Simulation summary

Q: What does DD-r2SCAN give for Zn on Si's site next to interstitial Cr in diamond cubic Si (space group Fd-3m) (in its lowest form at each charge)?
A: The relaxation volume (charge state +1, electron reservoir at the VBM) is 8.4 Å3, the relaxation volume in charge state +1 with the Fermi level at the conduction band minimum is 5.7 Å3, the linear strain dependence of the formation energy under in-plane biaxial tension on (001), defect charge +1, Fermi level pinned at the valence band edge is -66 meV/%, the minimum ∂E_form/∂ε over orientations, uniaxial tension along [110] with lateral relaxation, charge state +1, Fermi level at Ev is -59 meV/% and the maximum strain derivative of the defect formation energy over orientations, uniaxial tension along [110], charge state +1, Fermi level at the VBM is -2 meV/%.

Task: estimate the r²SCAN result for a complex of a vacant Al site and a Cl dopant on an O site in α-aluminium oxide (charge-state-specific ground-state geometry) (remark: the spin is unsure; not checked against measurements).
Answer: relaxation volume in charge state 0 8.5 Å3, biaxial strain coefficient of the formation energy, (001) plane, tensile strain positive, charge state q = 0 -238 meV/%, dE_f/dε for uniaxial stress ∥ [100] (ε > 0 in tension, q = 0, min. over orientations) -167 meV/% and strain sensitivity of the defect formation energy under [100] uniaxial tensile stress, signed maximum over orientations (q = 0) 20 meV/%

Q: What does DD-r2SCAN give for a complex of a Mn dopant on a Ga site and a Ge dopant on a Ga site in wurtzite gallium(III) nitride (charge-state-specific ground-state geometry) (remark: not checked against measurements)?
A: The relaxation volume in charge state 0 is 3.0 Å3, the biaxial strain coefficient of the formation energy, (001) plane, tensile strain positive, charge state q = 0 is -69 meV/%, the dE_f/dε for uniaxial stress ∥ [100] (ε > 0 in tension, q = 0, min. over orientations) is -31 meV/% and the strain sensitivity of the defect formation energy under [100] uniaxial tensile stress, signed maximum over orientations (q = 0) is -19 meV/%.

Q: What does DD-r2SCAN give for Si on Al's site next to a vacancy of Al in zinc-blende AlAs (space group F-43m) (in its lowest form at each charge) (remark: the spin is unsure; not checked against measurements)?
A: The relaxation volume in charge state 0 is -11.7 Å3, the min. slope of formation energy vs. (001) biaxial tensile strain across orientational variants of the defect, charge 0 is 20 meV/%, the (dE_f/dε_∥)_max over orientations, (001) biaxial strain, tension positive, q = 0 is 80 meV/%, the dE_f/dε for uniaxial stress ∥ [110] (ε > 0 in tension, q = 0, min. over orientations) is -19 meV/% and the strain sensitivity of the defect formation energy under [110] uniaxial tensile stress, signed maximum over orientations (q = 0) is 46 meV/%.